At the r2SCAN+rVV10 level, isolated Al atom on substrate-free 1T-SnS₂ single layer with a cross-layer S vacancy pair on nearest-neighbour top and bottom sites (transition-state structure for through-plane migration across the sheet) shows an out-of-plane distance from the centre plane of the sheet of 0.22 angstrom, a Bader charge of Al of 1.88 e, a shortest Al–S interatomic distance of 2.40 angstrom, a shortest Al–Sn interatomic distance of 2.58 angstrom and a ΔE_def(sheet) of 3.07 eV.
At the LAK + Boltzmann transport with a constant mean free path level, beta-LuAlB₄ (DFT-r2SCAN optimised structure, c0 < a0 < b0) (remark: the same calculation in r2SCAN missed its lab check; so anisotropic that a polycrystal's value can lie far from the mean) shows an ordinary RH (B ∥ a, B → 0, 295 K) of -4.95 ×10⁻¹⁰ m³/C, a normal Hall coefficient at 295 K (low field along b, negative for n-type conduction) of 2.96 ×10⁻¹⁰ m³/C, a weak-field ordinary Hall constant at 295 K for a c-axis field (positive if hole-like) of -3.33 ×10⁻¹⁰ m³/C and an orientation-averaged normal Hall coefficient at 295 K (low field, negative for n-type conduction) of -1.77 ×10⁻¹⁰ m³/C.
According to HSE06 on r2SCAN+rVV10 geometries, Mg/Mo co-substituted AlN in the layered hexagonal phase, kept flat, with cation-site fractions of 25% and 8.33%, respectively (no applied stress, one SQS realization with cell contents Al₃₂Mg₁₂Mo₄N₄₈) (remark: not checked against measurements; a structure wasn't relaxed in its final electronic state; a structure has almost no gap, so the k-mesh may be too coarse; sensitive to the k-mesh or electronic state) has a total energy difference with respect to the wurtzite phase of 106.0 meV per formula unit.
At the DFT-r2SCAN level, Ag migration by the interstitial mechanism in C [Fd-3m] (path: the lowest for long-range travel, charge +1) (remark: this method missed its lab check) shows a lowest eigenvalue of the saddle-point elastic dipole tensor relative to the orientation-averaged ground state (positive for lattice expansion) of -34.7 eV, a second-largest eigenvalue of the migration dipole tensor P_sad − ⟨Pgs⟩, ground state averaged over its orientations, positive sign for dilation of -0.7 eV and a largest principal value of the saddle-point elastic dipole tensor relative to the orientationally averaged ground-state dipole tensor (positive for lattice expansion) of 36.0 eV.
According to r2SCAN+rVV10, S vacancy (V_S) in an unsupported 2H-WS₂ monolayer (remark: not checked against measurements) has an E_f^0 referenced to α-sulfur of 3.10 eV, a zero-charge formation energy in W-rich growth conditions of 1.82 eV and a zero-charge formation energy in S-rich growth conditions of 3.10 eV.
According to optB88-vdW//rev-vdW-DF2, NH2NH adsorbed on Mo(110) precovered with 10.7 O per nm² (1.12 nm² cell) (remark: the same calculation in rev-vdW-DF2 missed its lab check on clean surfaces; the layer has a lower arrangement that the search missed) has an energy of formation from NH₃(g) and H₂(g) of -0.38 eV and an E_ads − E_ads(clean surface), positive if weaker of 0.02 eV.
At the r2SCAN+rVV10 level, free-standing 2H-MoTe₂ monolayer with Ag at the Te site (remark: such values missed their lab check) shows an ε(+/0) − Ev of 0.26 eV, an Ec − ε(+/0) of 0.91 eV, an absolute (+1/0) transition level (vacuum level = 0) of -4.81 eV, an ε(0/-) − Ev of 0.90 eV, an Ec − ε(0/-) of 0.28 eV and an absolute (0/-1) transition level (vacuum level = 0) of -4.18 eV.
At the HSE06-D3(BJ)//r2SCAN+rVV10 level, the reaction AlMe3 → AlMe2* + Me* (AlMe3 = trimethylaluminium) at a full inhibitor layer of bis(dimethylamino)dimethylsilane (bound by SiMe2(NMe2)2 + H* → SiC4H12N* + C2H7N; 1.8 per nm²) on amorphous Al₂O₃ film surface with an areal OH density of 7.2/nm² (1.11 nm² of surface per supercell) (remark: not checked against measurements; one patch of a glass that a learned potential made; the slab has a lower form) shows a ΔE_rxn (separated reactants → adsorbed products) of -0.74 eV.
At the transition-state theory on ωB97M(2)//PBE0-D3(BJ) level, the gas-phase reaction Mo(NtBu)2H(StBu) → Mo(NtBu)2 + tBuSH (remark: not checked against measurements; the saddle lies below the separated products; a ground state's spin is unsure; the products need a change of spin) shows a log10 of the high-pressure-limit unimolecular rate constant k∞ in s⁻¹ at 200 °C of -13.6, a log10 of the high-pressure-limit unimolecular rate constant k∞ in s⁻¹ at 300 °C of -7.6 and a log10 of the high-pressure-limit unimolecular rate constant k∞ in s⁻¹ at 400 °C of -3.5.
According to optB88-vdW//rev-vdW-DF2, the reaction 1/2 [RhCl(CO)2]2(g) + 1/2 H2O(g) → Rh(s) + 1/2 CO2(g) + 3/2 CO(g) + HCl(g) (remark: this method missed its lab check, putting depositions too far uphill) has an electronic energy change of the reaction, ΔE of 1.25 eV, a ΔG_rxn (200 °C, each gas at 1 bar) of -0.18 eV, a ΔG_rxn (300 °C, each gas at 1 bar) of -0.44 eV and a ΔG_rxn (400 °C, each gas at 1 bar) of -0.70 eV.
At the rev-vdW-DF2 level, a layer of SiCl adsorbed on the silicon-terminated (021) face of ZrSi₂ (indexed with c < a < b) (slab area 0.92 × 10⁻¹⁴ cm² per cell) (remark: not checked against measurements) shows a coverage-dependent average formation energy per adsorbate, θ = 1.1 nm⁻², relative to SiH₄, HCl and H₂ in the gas phase of -1.72 eV, a coverage-dependent average formation energy per adsorbate, θ = 2.2 nm⁻², relative to SiH₄, HCl and H₂ in the gas phase of -1.55 eV, a coverage-dependent average formation energy per adsorbate, θ = 3.3 nm⁻², relative to SiH₄, HCl and H₂ in the gas phase of -1.53 eV, a coverage-dependent average formation energy per adsorbate, θ = 5.5 nm⁻², relative to SiH₄, HCl and H₂ in the gas phase of -1.35 eV, a coverage-dependent average formation energy per adsorbate, θ = 6.6 nm⁻², relative to SiH₄, HCl and H₂ in the gas phase of -1.29 eV and a coverage-dependent average formation energy per adsorbate, θ = 7.6 nm⁻², relative to SiH₄, HCl and H₂ in the gas phase of -1.25 eV.
According to DFT-r2SCAN, an In atom (bonded to 6 O; 3.55 Å from the defect) at interstitial H (charge -1; as a hydroxyl; nearest metals Zn at 2.5 Å, Zn at 2.5 Å, In at 2.6 Å, Ga at 2.7 Å and Ga at 2.9 Å) in reduced-density amorphous InGaZnO₄ (ρ = 5.53 g cm⁻³) (remark: such values missed their lab check, which had only other elements; a learned potential made the glass; metals trap two of the electrons, and in HSE06 such forms are almost never as stable as charge +1) has a ¹¹⁵In NQCC (C_Q) of 224 MHz and a ηQ of 0.76.
According to DFT-HSE06, interstitial O in a non-crystalline In-Ga-Zn mixed oxide (In:Ga:Zn = 2:1:2 by moles of metal) (at a site where it rests at charge 0 as a peroxide ion, with O bonded to Ga at 1.93 Å, In at 2.32 Å, In at 2.50 Å, and O bonded to Ga at 1.99 Å, Zn at 2.05 Å) (remark: a learned potential made the glass; not checked against measurements, and a related check on crystals missed; the RPA puts such levels lower in energy; one site in one model; includes a lasting rearrangement of the glass) has an Ec − ε(0/2-) of 0.68 eV.
According to transition-state theory on HSE06-D3(BJ)//r2SCAN+rVV10, the reaction O-H* + Hf(NMe2)4 → O-Hf(NMe2)3* + HNMe2 (with further changes of bonds; Hf(NMe2)4 = tetrakis(dimethylamido)hafnium) on 4H-SiC(0001), with one OH on each top Si atom (0.98 nm² cell, gas at 10 Pa) (remark: r2SCAN+rVV10 missed its lab check on sticking probabilities; includes a surface proton's move; no saddle was found; on the hexagonally stacked one of this polytype's two terraces; other bonds change too) has a log10 of the site-normalized net reaction rate in s⁻¹ at 150 °C, with competing channels neglected of 4.1, a log10 of the site-normalized net reaction rate in s⁻¹ at 250 °C, with competing channels neglected of 2.7, a log10 of the site-normalized net reaction rate in s⁻¹ at 350 °C, with competing channels neglected of 1.1 and a log10 of the site-normalized net reaction rate in s⁻¹ at 450 °C, with competing channels neglected of -0.1.
At the transition-state theory on rev-vdW-DF2//r2SCAN+rVV10 level, the reaction WCl5 → WCl4* + Cl* (dissociative adsorption) on adsorbate-free Ru(0001) (slab model with a 1.01 nm² lateral cell) (remark: r2SCAN+rVV10 missed its lab check on barriers) shows a log10 of the rate coefficient in s⁻¹ for crossing the barrier out of the adsorbed state at 100 °C of 10.5, a log10 of the rate coefficient in s⁻¹ for crossing the barrier out of the adsorbed state at 200 °C of 11.0, a log10 of the rate coefficient in s⁻¹ for crossing the barrier out of the adsorbed state at 300 °C of 11.3 and a log10 of the rate coefficient in s⁻¹ for crossing the barrier out of the adsorbed state at 400 °C of 11.5.
At the ωB97M-V//ωB97X-D3(BJ) level, gaseous IrMeCl (name: chloro(methyl)iridium) (remark: not checked against measurements; unsure, as CCSD(T) disagrees; includes a large, rough spin-orbit shift; a ground state's spin is unsure) shows an adiabatic EA with rearrangement of the anion of 2.24 eV.
At the ωB97X-D3(BJ) level, gaseous AlOF2⁻ (singlet, anion of: difluorooxoaluminium) shows a ZPE of 0.207 eV.
According to DFT-PBEsol, randomly located hydrogen interstitial defects (H_i) in RuAl [Pm3̄m] (2.8 defects per 100 lattice sites) has a typical spacing from one hydrogen atom to the closest other hydrogen atom of 4.17 angstrom, a typical interatomic distance from hydrogen to the closest aluminum atom of 1.84 angstrom, a typical interatomic distance from hydrogen to the closest ruthenium atom of 1.67 angstrom, a typical spacing from one aluminum atom to the closest other aluminum atom of 2.96 angstrom, a typical interatomic distance from aluminum to the closest ruthenium atom of 2.57 angstrom and a typical spacing from one ruthenium atom to the closest other ruthenium atom of 2.97 angstrom.
According to LC-ωPBE-D3(BJ)/SMD//B3LYP-D4, the GeH₃-SnH₃ + HO₂⁻ reaction in aqueous solution (Ge–Sn bond oxidation, GeSn cluster model) (3 additional explicit water molecules, 1 M etchant, stepwise oxidation, alternative to the lowest pathway found) (remark: this method missed its lab check) has an overall free-energy barrier ΔG‡ (25 °C, largest climb from the reactants or any earlier minimum) of 141.9 kJ mol⁻¹.
At the r2SCAN-D4//ωB97X-D3(BJ) level, cleavage of the NiCl–Cl bond in gas-phase NiCl₂ (remark: not checked against measurements) shows a ΔE_diss(0 K) of 4.28 eV.
According to RPBE//rev-vdW-DF2, the cyclic adsorbate cyclo[C(O)CH₂CHCHCHCHCHCH] on a Cu(111) slab (remark: the same calculation in rev-vdW-DF2 missed its lab check) has an adsorption energy (negative values indicate binding) of 0.99 eV and a formation energy referenced to gas-phase H₂O, CH₄ and H₂ of 12.58 eV.
According to r2SCAN-D4//ωB97X-D3(BJ), the gas-phase dissociation TeMe(vinyl) → Te(vinyl) + CH3 (remark: not checked against measurements) has a ΔE_diss(0 K) of 2.04 eV.
According to r2SCAN+rVV10, an inhibitor layer of (dimethylamino)trimethylsilane (bound by SiMe3(NMe2) → SiC3H9* + C2H6N*) on W(110) with a (2×1) overlayer of 0.5 ML O in threefold hollow sites (1.70 nm² of surface per supercell) (remark: this method missed its lab check on layers' densities and losses; sensitive to the site) has a mean reaction energy of the molecules added between 0 and 0.6 per nm² of -1.96 eV, a mean reaction energy of the molecules added between 0.6 and 1.2 per nm² of -1.70 eV and a mean reaction energy of the molecules added between 1.2 and 1.8 per nm² of -0.65 eV.
At the transition-state theory on CCSD(T)//PBE0-D3(BJ) level, the gas-phase reaction Se(NEt2)2 → Se(NHEt)(NEt2) + C2H4 (remark: not checked against measurements) shows a log10 of the high-pressure-limit unimolecular rate constant k∞ in s⁻¹ at 200 °C of -16.1, a log10 of the high-pressure-limit unimolecular rate constant k∞ in s⁻¹ at 300 °C of -10.9 and a log10 of the high-pressure-limit unimolecular rate constant k∞ in s⁻¹ at 400 °C of -7.3.